Compound	Space group	Functional	Result
HgZnF5	C2/c, No. 15	DFT-r2SCAN	product of resistivity and electron mean free path along the least favourable axis 83.0 ×10⁻¹⁶ Ω m²
SrPtAl11	C2/m	DFT-r2SCAN	product of resistivity and electron mean free path along the least favourable axis 17.2 ×10⁻¹⁶ Ω m²
ZrNiP	P6_3/mmc, No. 194	DFT-r2SCAN	product of resistivity and electron mean free path along the least favourable axis 13.9 ×10⁻¹⁶ Ω m²
CaRhGa2	Cmcm, No. 63	DFT-r2SCAN	product of resistivity and electron mean free path along the least favourable axis 21.7 ×10⁻¹⁶ Ω m²
ScPt2Zn2Ga2	R-3m, No. 166	DFT-r2SCAN	product of resistivity and electron mean free path along the least favourable axis 25.5 ×10⁻¹⁶ Ω m²
Sc3PdCu2Al3	P-62m	DFT-r2SCAN	product of resistivity and electron mean free path along the least favourable axis 27.7 ×10⁻¹⁶ Ω m²
ZrPdZn	P-62m, No. 189	DFT-r2SCAN	product of resistivity and electron mean free path along the least favourable axis 23.5 ×10⁻¹⁶ Ω m²
Mg3Sn2	R-3c, No. 167	DFT-r2SCAN	product of resistivity and electron mean free path along the least favourable axis 83.0 ×10⁻¹⁶ Ω m²
Ni5Pt6Ga	Cmmm, No. 65	DFT-r2SCAN	product of resistivity and electron mean free path along the least favourable axis 11.1 ×10⁻¹⁶ Ω m²; transport spin polarization P_t 55 %
ZrGa2Al	I-4m2	DFT-r2SCAN	product of resistivity and electron mean free path along the least favourable axis 16.9 ×10⁻¹⁶ Ω m²
UAm2N4	Pbam, No. 55	DFT-r2SCAN	product of resistivity and electron mean free path along the least favourable axis 55.8 ×10⁻¹⁶ Ω m²; transport spin polarization P_t 100 %
Zr4BN2	Cmcm, No. 63	DFT-r2SCAN	product of resistivity and electron mean free path along the least favourable axis 35.1 ×10⁻¹⁶ Ω m²
CoPt12In3	P4/mmm, No. 123	DFT-r2SCAN	product of resistivity and electron mean free path along the least favourable axis 16.9 ×10⁻¹⁶ Ω m²; transport spin polarization P_t 11 %
La3Y4	I4/mmm, No. 139	DFT-r2SCAN	product of resistivity and electron mean free path along the least favourable axis 217 ×10⁻¹⁶ Ω m²
ordered PdGa0.75Al0.25	R3, No. 146	DFT-r2SCAN	product of resistivity and electron mean free path along the least favourable axis 18.1 ×10⁻¹⁶ Ω m²
BaPdSn6	P4/mmm	DFT-r2SCAN	product of resistivity and electron mean free path along the least favourable axis 19.4 ×10⁻¹⁶ Ω m²
TiVGa	P4/nmm, No. 129	DFT-r2SCAN	product of resistivity and electron mean free path along the least favourable axis 41.6 ×10⁻¹⁶ Ω m²
CoRh2Pt6	C2/m, No. 12	DFT-r2SCAN	product of resistivity and electron mean free path along the least favourable axis 15.9 ×10⁻¹⁶ Ω m²
Mg2Au5Al	Pbam, No. 55	DFT-r2SCAN	product of resistivity and electron mean free path along the least favourable axis 13.1 ×10⁻¹⁶ Ω m²
CrRuO4	Cmmm	r2SCAN+U	product of resistivity and electron mean free path along the least favourable axis 25.1 ×10⁻¹⁶ Ω m²; transport spin polarization P_t 67 %
SrCuAg	I-4m2, No. 119	DFT-r2SCAN	product of resistivity and electron mean free path along the least favourable axis 25.8 ×10⁻¹⁶ Ω m²
Pt2FeGe	Fmmm, No. 69	DFT-r2SCAN	product of resistivity and electron mean free path along the least favourable axis 32.3 ×10⁻¹⁶ Ω m²
NbV2Ga	P4/mmm	DFT-r2SCAN	product of resistivity and electron mean free path along the least favourable axis 35.6 ×10⁻¹⁶ Ω m²
VGe	Cmcm, No. 63	DFT-r2SCAN	product of resistivity and electron mean free path along the least favourable axis 130 ×10⁻¹⁶ Ω m²